1. Sr3CaMn2O5S2 in I-4m2: r2SCAN rms thermal displacement of Sr atoms parallel to c at 298 K 0.092 angstrom, rms displacement of Sr perpendicular to c at 298 K 0.081 angstrom, rms thermal displacement of Ca atoms parallel to c at 298 K 0.085 angstrom, rms displacement of Ca perpendicular to c at 298 K 0.118 angstrom, rms thermal displacement of Mn atoms parallel to c at 298 K 0.067 angstrom, rms displacement of Mn perpendicular to c at 298 K 0.060 angstrom
2. orthorhombic ordered Hg0.25Zn0.75O in Pmn21, #31: r2SCAN rms vibrational amplitude of O in the a direction at 298 K 0.095 angstrom, root-mean-square displacement of oxygen atoms along b at 298 K 0.097 angstrom, rms thermal displacement of O atoms parallel to c at 298 K 0.096 angstrom
3. orthorhombic SrNbO3: r2SCAN rms vibrational amplitude of Sr in the a direction at 298 K 0.096 angstrom, root-mean-square displacement of strontium atoms along b at 298 K 0.089 angstrom, rms thermal displacement of Sr atoms parallel to c at 298 K 0.093 angstrom, rms vibrational amplitude of Nb in the a direction at 298 K 0.052 angstrom, root-mean-square displacement of niobium atoms along b at 298 K 0.052 angstrom, rms thermal displacement of Nb atoms parallel to c at 298 K 0.052 angstrom
4. tetragonal AgMn2GeTe4 in I-42m, #121: r2SCAN+rVV10 rms thermal displacement of Ag atoms parallel to c at 298 K 0.185 angstrom, rms displacement of Ag perpendicular to c at 298 K 0.191 angstrom, rms thermal displacement of Mn atoms parallel to c at 298 K 0.158 angstrom, rms displacement of Mn perpendicular to c at 298 K 0.154 angstrom, rms thermal displacement of Ge atoms parallel to c at 298 K 0.127 angstrom, rms displacement of Ge perpendicular to c at 298 K 0.138 angstrom